Calculated properties

Calculations on HfAu [No. 129] with r2SCAN yield a phonon-limited electrical resistivity at 300 K in the lowest-resistivity direction of 13.41 μΩ-cm, a resistivity anisotropy ρ_max/ρ_min of 1.91, a r2SCAN electron-phonon resistivity at 77 K in the Ziman approximation of 3.09 μΩ-cm, a r2SCAN phonon-limited TCR at 300 K of 0.348 % per K, an electron transport lifetime τ_tr at 300 K (Drude model, r2SCAN) of 15.2 fs and a Drude plasma frequency calculated with r2SCAN of 4.49 eV.

With PBEsol, we obtain for W2IrN [P-6m2] a phonon-limited electrical resistivity at 300 K in the lowest-resistivity direction of 13.72 μΩ-cm, a resistivity anisotropy ρ_max/ρ_min of 1.50 and a line resistivity at 8 nm linewidth and 300 K (square cross-section) of 18.3 μΩ-cm.

With PBEsol, we obtain for NaTl-type LiZn [No. 227] a phonon-limited electrical resistivity at 300 K in the lowest-resistivity direction of 7.25 μΩ-cm, a resistivity anisotropy ρ_max/ρ_min of 1.00, a phonon-limited electrical resistivity at 77 K from the Ziman formula of 1.05 μΩ-cm, a phonon-limited TCR at 300 K of 0.38 % per K, an electron mean free time in the Drude model at 300 K of 10.7 fs and a Drude plasma frequency ω_p from PBEsol of 7.94 eV.

With PBEsol, we obtain for YCoGa5 [No. 123] a phonon-limited electrical resistivity at 300 K in the lowest-resistivity direction of 11.03 μΩ-cm, a resistivity anisotropy ρ_max/ρ_min of 1.97, a phonon-limited electrical resistivity at 77 K from the Ziman formula of 2.10 μΩ-cm, a phonon-limited TCR at 300 K of 0.36 % per K, an electron mean free time in the Drude model at 300 K of 15.8 fs and a Drude plasma frequency ω_p from PBEsol of 4.84 eV.

With PBEsol, we obtain for Cs3Ga8Sn [No. 119] a phonon-limited electrical resistivity at 300 K in the lowest-resistivity direction of 126.22 μΩ-cm, a resistivity anisotropy ρ_max/ρ_min of 1.15, a phonon-limited electrical resistivity at 77 K from the Ziman formula of 28.60 μΩ-cm, a phonon-limited TCR at 300 K of 0.343 % per K, an electron mean free time in the Drude model at 300 K of 4.8 fs and a Drude plasma frequency ω_p from PBEsol of 2.77 eV.

With PBEsol, we obtain for NaY3Bi2Te2 [No. 166] a phonon-limited electrical resistivity at 300 K in the lowest-resistivity direction of 50.09 μΩ-cm, a resistivity anisotropy ρ_max/ρ_min of 4.58, a phonon-limited electrical resistivity at 77 K from the Ziman formula of 12.63 μΩ-cm, a phonon-limited TCR at 300 K of 0.35 % per K, an electron mean free time in the Drude model at 300 K of 31.0 fs and a Drude plasma frequency ω_p from PBEsol of 1.53 eV.

With PBEsol, we obtain for Mg3N [P63/mmc] a phonon-limited electrical resistivity at 300 K in the lowest-resistivity direction of 11.65 μΩ-cm, a resistivity anisotropy ρ_max/ρ_min of 2.77, a line resistivity at 8 nm linewidth and 300 K (square cross-section) of 26.4 μΩ-cm and a weight resistivity due to phonon scattering (T = 300 K) of 31.5 μΩ cm g/cm³.

Calculations on NbRh [P4/mmm] with PBEsol yield a phonon-limited electrical resistivity at 300 K in the lowest-resistivity direction of 12.80 μΩ-cm, a resistivity anisotropy ρ_max/ρ_min of 1.12, a phonon-limited electrical resistivity at 77 K from the Ziman formula of 2.42 μΩ-cm, a phonon-limited TCR at 300 K of 0.35 % per K, an electron mean free time in the Drude model at 300 K of 6.0 fs and a Drude plasma frequency ω_p from PBEsol of 7.70 eV.

Calculations on LaCd2Al2 [I4/mmm] with PBEsol yield a phonon-limited electrical resistivity at 300 K in the lowest-resistivity direction of 20.46 μΩ-cm, a resistivity anisotropy ρ_max/ρ_min of 2.09, a phonon-limited electrical resistivity at 77 K from the Ziman formula of 5.05 μΩ-cm, a phonon-limited TCR at 300 K of 0.35 % per K, an electron mean free time in the Drude model at 300 K of 10.4 fs and a Drude plasma frequency ω_p from PBEsol of 4.37 eV.

With PBEsol, we obtain for rock-salt VC [Fm-3m] a phonon-limited electrical resistivity at 300 K in the lowest-resistivity direction of 28.05 μΩ-cm, a resistivity anisotropy ρ_max/ρ_min of 1.00 and a line resistivity at 8 nm linewidth and 300 K (square cross-section) of 33.5 μΩ-cm.

Calculations on Ce2GeSi3 [No. 187] with PBEsol yield a phonon-limited electrical resistivity at 300 K in the lowest-resistivity direction of 19.15 μΩ-cm, a resistivity anisotropy ρ_max/ρ_min of 2.73, a phonon-limited electrical resistivity at 77 K from the Ziman formula of 3.55 μΩ-cm, a phonon-limited TCR at 300 K of 0.38 % per K, an electron mean free time in the Drude model at 300 K of 18.8 fs and a Drude plasma frequency ω_p from PBEsol of 3.27 eV.

Calculations on Sc3PbN [No. 221] with PBEsol yield a phonon-limited electrical resistivity at 300 K in the lowest-resistivity direction of 35.11 μΩ-cm, a resistivity anisotropy ρ_max/ρ_min of 1.00 and a line resistivity at 8 nm linewidth and 300 K (square cross-section) of 54.5 μΩ-cm.